Simulation summary

1. gas-phase electron-impact dissociative ionization SiF2Br2 + e⁻ → Br⁺ + SiF2Br + 2e⁻: ωB97M-V//ωB97X-D3(BJ) (remark: not checked against measurements) minimum energy thermochemically required for the reaction at 0 K 15.79 eV
2. Gd-doped monoclinic Hf0.5Zr0.5O2 (P21/c) with Gd on 6.25% of cation sites and charge-compensating vacancies on 1.56% of O sites, Hf15Zr15Gd2O63 SQS supercell, one configuration, matched to the polar phase's (001) plane at -2% biaxial strain, own lowest-energy orientation: LDA (remark: not checked against measurements; 4f levels left out) calculated energy gap (counting any defect levels) 3.68 eV
3. bare Mo(110), reaction HfCp(NMe2)3 → Hf(C5H5)(NMe2)2* + NMe2* (HfCp(NMe2)3 = (cyclopentadienyl)tris(dimethylamido)hafnium), 1.12 nm² cell: rev-vdW-DF2//r²SCAN+rVV10 (remark: r2SCAN+rVV10 missed its lab check on barriers; crowded by its periodic images) activation energy Ea referenced to the adsorbed state 0.56 eV, transition-state energy referenced to the reactants at infinite separation -2.34 eV
4. a-InGaZnO4 (low density, 5.24 g/cc), O atom (bonded to 1 Ga and 3 Zn; 2.82 Å from the defect) at an O vacancy holding one H (charge -1; as H on metal; the missing O was bonded to 2 In and 2 Zn; nearest metals Zn at 2.1 Å, In at 2.2 Å, In at 2.3 Å, Zn at 2.3 Å and Ga at 3.4 Å): r2SCAN (remark: such values missed their lab check; a learned potential made the glass; it may ionize in a larger cell; metals trap two of the electrons, and in HSE06 such forms are almost never as stable as charge +1) ¹⁷O QCC (C_Q) -3.00 MHz, EFG tensor asymmetry 0.54
5. Au2InZr2 (P4/mbm, tetragonal): r2SCAN unit-cell edge length a 7.487 Å, unit-cell edge length c 3.677 Å
6. Ru(hfac)2(CO)2 adsorbed on Ru(0001), hfac: hexafluoroacetylacetonate: rev-vdW-DF2 longest carbon-fluorine bond length in the adsorbate 1.39 Å
7. amorphous Ga2O3, one He atom, at one cell's bottleneck, in a ring of 5 Ga and 5 O atoms, centred 1.43 Å from the nearest atom of the undisturbed glass, closest contact He to O 2.12 Å, at the transition state: r²SCAN+rVV10 (remark: a learned potential made the glass; bonds of the glass change) atoms-in-molecules (AIM) charge on helium -0.04 e, maximum atomic displacement of the glass 0.92 Å, E_strain (glass) 0.83 eV
8. the reaction Cu(hfac)(vtms)* → Cu(vtms)* + hfac* on Al-terminated θ-CuAl2(001) precovered with 21.9 Cu per nm², 1.83 nm² cell, hfac: hexafluoroacetylacetonate, vtms: vinyltrimethylsilane, SiC5H12: optB88-vdW//rev-vdW-DF2 (remark: the same calculation in rev-vdW-DF2 missed its lab check on clean surfaces' barriers; the surface itself rearranges; the layer rearranges into a lower form than its reference; it may split as it lands; the saddle has no imaginary mode on a rigid slab; counts from the reactant's rearranged layer; the layer is metastable) intrinsic activation energy of the surface step, from the adsorbed reactant 0.06 eV
9. clean Si0.25Ge0.75(001)-2×1, band of the antisymmetric Si-H stretch of SiH3 bonded to Si (one mode per cell) at the reacting site after the step SiH4(g) → SiH3* + H* (at the two atoms of one dimer (bare Si and bare Si)), 2.5 nm² surface cell: r²SCAN+rVV10 (remark: not checked against measurements; this method's intensities are noisy on Si and Ge, and weak ones by twofold or more; the product may have lower forms) per-cell infrared absorption intensity for light polarized normal to the surface 0.5 km/mol
10. SiO2 on fully relaxed (001) Si0.5Ge0.5, model's 4 Ge atoms bonded to three Si and one Ge in the Si0.5Ge0.5 in a stack: PBEsol on HSE06 geometries (remark: atoms' shifts narrowly missed their lab check; one small model of the interface; the alloy is an ordered stand-in) average Ge 2p binding-energy shift in the initial-state approximation, referenced to the mean of the germanium atoms inside the Si0.5Ge0.5 -0.13 eV, lowest initial-state contribution to the germanium 2p chemical shift from the mean peak position inside the Si0.5Ge0.5 -0.27 eV, max ΔBE(Ge 2p), initial state only, vs. the mean line inside the Si0.5Ge0.5 -0.01 eV
11. EI fragmentation WCl(OH) + e⁻ → [OH]⁺ + WCl + 2e⁻ (gas phase): PBE0-D3(BJ)//ωB97X-D3(BJ) (remark: not checked against measurements; a ground state's spin is unsure) minimum energy thermochemically required for the reaction at 0 K 17.69 eV
12. F- and NH-containing amorphous Si3N4 after atomic rearrangement, recoil ejection of H from the surface, H knocked outward at 0° to the surface normal, no atom higher, 1 H-N bond to the substrate, 1.16 nm² supercell at 0 K: r²SCAN molecular dynamics (remark: not checked against measurements; a learned potential made the glass) estimated outward kinetic energy of the ejected H atom after a recoil of 5.804 eV 0.25 eV, estimated outward kinetic energy of the ejected H atom after a recoil of 7.373 eV 1.94 eV
13. elemental tantalum (Ta) (Im-3m, cubic), random distribution of interstitial carbon, 6.0 defects per 100 lattice sites: LDA on PBEsol geometries N(EF) 1.1 states/(eV atom)
14. AlCu3 (Pmmn, orthorhombic), copper-on-aluminum-site plus aluminum monovacancy pair, with b the longer of the a and b axes: PBEsol (remark: the same calculation in r2SCAN missed its lab check on diffusion in compounds; its lowest form is Cu vacancy plus 2 × Cu on Al's site) effective defect formation energy in the stoichiometric compound at 300 °C 1.74 eV
15. a-In-Ga-O (cation ratio In:Ga = 1:1), In atom (bonded to 6 O; to 5 O without the defect; 2.61 Å from the defect) at an O vacancy (charge +2; the missing O was bonded to 2 In and 1 Ga; nearest metals In at 2.1 Å, Ga at 2.5 Å, In at 2.6 Å, In at 3.2 Å and In at 3.3 Å): r2SCAN (remark: not checked against measurements; a learned potential made the glass; includes a lasting rearrangement of the glass; without the cell's charged background, about 0.2 eV higher per unit of positive charge; with the core hole its sign may differ) In 1s BE shift (initial state only) vs. mean In BE of the defect-free film 0.06 eV, In 1s binding energy shift without final-state effects, relative to the same atom in the absence of the defect 0.02 eV
16. amorphous InGaZnO_x (In/Ga/Zn molar ratio 2/2/1), O atom (bonded to 1 In and 2 Ga at 1.82 to 2.25 Å), sample 7, generated by quenching, no defect introduced: HSE06 on r²SCAN geometries (remark: such values missed their lab check; a learned potential made the glass) ¹⁷O QCC (C_Q) 4.65 MHz